compound, space group, case, method, remark, result
tetragonal perovskite BaTiO3, -, Gd dopant on a Ba site (Gd(Ba)), r2SCAN meta-GGA, the perfect host is probably unstable at 0 K, "Q_Bader(Gd), q = +1 2.23 e"
orthorhombic Sb2Se3, "Pnma, orthorhombic", "Gd dopant on a Sb site (Gd(Sb)), on the 4c site with 6 Se neighbours at a mean 2.95 Å", r²SCAN+rVV10, -, "Q_Bader(Gd), q = +2 1.86 e; Q_Bader(Gd), q = 0 1.87 e; Q_Bader(Gd), q = -2 1.83 e"
BN, "F-43m, cubic", Gd dopant on a B site (Gd(B)), r2SCAN meta-GGA, -, "Q_Bader(Gd), q = 0 1.78 e"